Within AM05, monoclinic HgPb₂Sn (#8) (at a pressure of 6 GPa) is found to have a DOS at the Fermi level of 0.455 states/eV per atom and a mean Fermi speed of 11.15 10⁵ m/s. monoclinic CSi₂ (#12) (-2.4% (100) biaxial strain) was studied in GFN1-xTB (tight binding), where its DOS at the Fermi level equals 0.136 states/eV per atom, its strain energy per atom equals 14.78 meV per atom and its average in-plane stress (σ_xx + σ_yy)/2 (tensile > 0) equals -6.868 GPa. Within r²SCAN, a sheet of CdFeBr4 (on the lattice of MnFeBr4) is found to have a DOS at the Fermi level of 0.841 states/eV per atom, a spin polarisation of the electronic states near the Fermi level of -100 % and a largest atomic spin magnetic moment of 3.548 Bohr magnetons. Within r²SCAN, cubic Ag₂O (silver oxide) (#225) (constrained to the Na₂O lattice) is found to have a DOS at the Fermi level of 0.497 states/eV per atom and a mean Fermi speed of 0.970 10⁵ m/s. CuZnInSb2 (Pmmm) (at 6 GPa) was studied in r²SCAN (remark: doubtful), where its DOS at the Fermi level equals 0.421 states/eV per atom. Within PBEsol, tetragonal LaYPt₄Ga₄ (#99) (at a pressure of 16 GPa) (remark: doubtful) is found to have a DOS at the Fermi level of 0.551 states/eV per atom. Within PBE, L12 Pt3Ga (Pm-3m) is found to have a DOS at the Fermi level of 0.754 states/eV per atom and a mean Fermi speed of 3.265 10⁵ m/s. hexagonal Mg₃Au (#194) was studied in revPBE (remark: doubtful: the k-mesh, or the interpolation on it, may be too coarse), where its DOS at the Fermi level equals 0.264 states/eV per atom. Within r2SCAN+D3(BJ)-ATM, rhombohedral InAg₃O₂ (#166) is found to have a DOS at the Fermi level of 0.116 states/eV per atom. Ba2TiNbO6 (P4/mmm) (+2% uniaxial strain along [100], other dimensions held) was studied in PBE, where its DOS at the Fermi level equals 0.224 states/eV per atom, its strain energy per atom equals 4.448 meV per atom and its σ (uniaxial, tension positive) equals 5.376 GPa. hexagonal HfN (hafnium nitride) (#194) was studied in PBEsol, where its DOS at the Fermi level equals 0.275 states/eV per atom. Within LDA, a 2D form of SbGaSe₂Te is found to have a DOS at the Fermi level of 0.125 states/eV per atom. cubic MgZrAgTl (#216) was studied in r²SCAN, where its DOS at the Fermi level equals 0.402 states/eV per atom and its mean Fermi speed equals 4.680 10⁵ m/s. Within PBE, trigonal PbSiGe₂ (#156) (constrained to the SnSiGe₂ lattice) is found to have a DOS at the Fermi level of 0.216 states/eV per atom and a mean Fermi speed of 3.902 10⁵ m/s. rhombohedral BiInSb₂Te₆ (#160) (at a pressure of 2 GPa) was studied in LDA, where its DOS at the Fermi level equals 0.035 states/eV per atom. Within WC, ZrHfCu2 (Pmma) (at 16 GPa) (remark: doubtful: the k-mesh, or the interpolation on it, may be too coarse) is found to have a DOS at the Fermi level of 0.871 states/eV per atom. Within PBE, monoclinic ordered Ge₀.₃₇₅Sn₀.₃₇₅Si₀.₂₅ (#8) (at a pressure of 1.5 GPa) is found to have a DOS at the Fermi level of 0.038 states/eV per atom. trigonal WVN₂ (#156) was studied in PBE, where its DOS at the Fermi level equals 0.363 states/eV per atom. Within PBE, a sheet of CrFeBr4 (remark: not the ground state) is found to have a DOS at the Fermi level of 0.984 states/eV per atom, a spin polarisation of the electronic states near the Fermi level of -1.41 % and a largest atomic spin magnetic moment of 3.365 Bohr magnetons. TaSnS4 (P2/m) was studied in LDA, where its DOS at the Fermi level equals 0.481 states/eV per atom. hexagonal NiCd (#187) was studied in LDA, where its DOS at the Fermi level equals 0.752 states/eV per atom. Experimentally, CoPd3 (phase not stated) at ambient pressure has an ordered moment of 2 μB (for Co, neutron diffraction). Within LDA, CoPd3 (P-6m2) (at 2 GPa) is found to have a DOS at the Fermi level of 1.346 states/eV per atom, a spin polarisation of the electronic states near the Fermi level of -29.80 % and a largest atomic spin magnetic moment of 1.908 Bohr magnetons. Within PW91, cubic AlW₃ (#225) is found to have a DOS at the Fermi level of 0.873 states/eV per atom. triclinic CaZrC₄ (#2) (+1.2% (001) biaxial strain) was studied in PBEsol, where its DOS at the Fermi level equals 0.252 states/eV per atom, its strain energy per atom equals 1.433 meV per atom and its average in-plane stress (σ_xx + σ_yy)/2 (tensile > 0) equals 1.515 GPa. tetragonal Mg₇La (#123) was studied in PBEsol, where its DOS at the Fermi level equals 0.536 states/eV per atom, its shear modulus (VRH average) equals 23.45 GPa, its Hill-averaged Young's modulus equals 58.17 GPa, its elastic tensor component C11 equals 76.22 GPa, its elastic tensor component C12 equals 8.18 GPa and its elastic tensor component C13 equals 29.47 GPa. tetragonal Mg₂BiNbN₄ (#119) was studied in PBE, where its DOS at the Fermi level equals 0.145 states/eV per atom. tetragonal Ag₄AuNiSn₂ (#115) was studied in PBEsol (remark: doubtful), where its DOS at the Fermi level equals 0.360 states/eV per atom. Within r²SCAN, a 2D form of NbS₂ (niobium disulfide) is found to have a DOS at the Fermi level of 0.958 states/eV per atom. tetragonal LaCo₂As₂ (#139) was studied in LDA, where its DOS at the Fermi level equals 0.552 states/eV per atom, its spin polarisation of the electronic states near the Fermi level equals -1.95 % and its largest atomic spin magnetic moment equals 0.783 Bohr magnetons. Within PBEsol, tetragonal TiNi (nitinol) (#129) (ε_biax = +3% in the (001) plane, all other strains zero) is found to have a DOS at the Fermi level of 1.426 states/eV per atom, a mean Fermi speed of 1.878 10⁵ m/s and a strain energy per atom of 23.68 meV per atom. WSiC2 (P-4m2) was studied in SCAN, where its DOS at the Fermi level equals 0.686 states/eV per atom and its mean Fermi speed equals 4.089 10⁵ m/s. Within PBEsol, rock-salt scandium nitride is found to have a DOS at the Fermi level of 0.025 states/eV per atom, a shear modulus (VRH average) of 167.2 GPa, a Hill-averaged Young's modulus of 397.9 GPa, an elastic tensor component C11 of 429.4 GPa, an elastic tensor component C12 of 106.5 GPa and an elastic tensor component C44 of 171.1 GPa.